Computed values

BaSbSe<sub>2</sub>F (space group P2<sub>1</sub>/c) / HSE06+D3 (remark: doubtful: differences from other cells or methods may come from unequal k-meshes, smearings or other settings) / hole eff. mass (directional harmonic avg.) 0.873 m0
NiGeP<sub>3</sub> (space group Cc), (010) face, film thickness 15.8 Å / r2SCAN / computed band gap E<sub>g</sub> 0.0 eV
Ru<sub>5</sub>CrV<sub>6</sub> (space group Immm) / r2SCAN / Debye temperature derived from elastic moduli 492.4 K
AuK<sub>5</sub>I<sub>4</sub> (space group I4/mmm), (110) face, film thickness 13.9 Å / SevenNet-l3i5+D3(BJ) (machine-learned potential) / surface formation energy 0.2 J m-2
Ir<sub>4</sub>YMg (space group F-43m) / PBEsol / enthalpy of formation -0.5 eV atom⁻¹
AgGaTe2 (space group I-42d), P substituting for Ga, 1 in 8 / PBEsol+D3(BJ) (remark: doubtful: it includes the strain energy of another functional's geometry) / substitutional energy 2.3 eV
Ta5Mo4Fe (space group P4/mmm) / PBEsol / near-Fermi-level density of states (DOS, window half-width ≈ 0.4 eV) 0.675 states/eV per atom / spin polarization near E<sub>F</sub> 6.53 % / highest spin magnetic moment among all atomic sites 0.942 Bohr magnetons
fluorite-type purple plague, substitutional Sn impurity at the Au site, substitution level 1/16 / r2SCAN+rVV10 (remark: doubtful) / near-Fermi-level density of states (DOS, window half-width ≈ 0.4 eV) 0.279 states/eV per atom
ordered CdS<sub>0.2</sub>Te<sub>0.6</sub>Se<sub>0.2</sub> (space group Pm) / r2SCAN / hole eff. mass (directional harmonic avg.) 0.230 m0 / ΔE<sub>mix</sub> vs. Cm Cd<sub>5</sub>STe<sub>4</sub> and Cm Cd<sub>5</sub>SSe<sub>4</sub> 7.562 meV atom⁻¹
Ca3As2P (space group P-62m), neutral Ca vacancy (site 2 of 2), 36-atom cell, from the pure elements / SCAN+rVV10 (remark: doubtful: it includes the strain energy of another functional's geometry) / defect formation enthalpy ΔH<sub>f</sub> 4.5 eV
Ca<sub>4</sub>O<sub>3</sub>F<sub>2</sub> (space group C2/m) / SevenNet-0+D3(BJ) (machine-learned potential) / enthalpy of formation -3.3 eV atom⁻¹
Pb3S2Se (space group P21/m), (010) surface, 8.4 Å film / HSE12s / ionisation energy 5.0 eV
AgFrF<sub>5</sub> (space group C2/m) / r2SCAN / enthalpy of formation -1.7 eV atom⁻¹
TiSi<sub>3</sub>TaC<sub>5</sub> (space group P3m1), neutral Ti vacancy, cell size N<sub>atoms</sub> = 40 / r2SCAN+SOC / near-Fermi-level density of states (DOS, window half-width ≈ 0.4 eV) 0.197 states/eV per atom
2H-gallium(II) sulfide, substitutional Re impurity at the S site, substitution level 1/16 / r2SCAN+rVV10 (remark: doubtful) / highest spin magnetic moment among all atomic sites 2.337 Bohr magnetons
Nb<sub>2</sub>HfTi<sub>2</sub>C<sub>5</sub> (space group R3m), substitutional W impurity at the Nb site (site 2 of 2), substitution level 1/8 / HSE12 / near-Fermi-level density of states (DOS, window half-width ≈ 0.4 eV) 0.197 states/eV per atom